According to DFT-r2SCAN, Mg₅ZnO₆ [P3̄m1] (under biaxial strain of +0.75% in the (0001) plane) has a unit-cell edge length a of 2.999 angstrom, a cell length c of 14.53 angstrom, a D_calc of 4.150 g/cc, a mean nearest-neighbour distance of 2.108 angstrom, a shortest Zn–X distance (X in the first shell) of 2.140 angstrom and a maximum first-shell Zn–neighbour separation r_max of 2.140 angstrom.
At the DFT-PBEsol level, Cu₂NiSn [P4/mmm] shows a unit-cell edge length a of 3.699 angstrom, a cell length c of 3.878 angstrom, a D_calc of 9.531 g/cc and a mean nearest-neighbour distance of 2.615 angstrom.
At the DFT-PBEsol level, InAlBP3 [Cm] shows a unit-cell edge length a of 12.40 angstrom, a b lattice parameter of 3.656 angstrom, a cell length c of 5.408 angstrom, a D_calc of 3.693 g/cc, a mean nearest-neighbour distance of 2.143 angstrom and a conventional-cell β of 115.7 deg.
According to r²SCAN+D3(BJ), InSbS [C2/m] has a unit-cell edge length a of 12.24 angstrom, a b lattice parameter of 3.985 angstrom, a cell length c of 7.890 angstrom, a D_calc of 5.029 g/cc, a mean nearest-neighbour distance of 2.624 angstrom and a mean bond length at the Sb site for 3-fold coordination of 2.837 angstrom.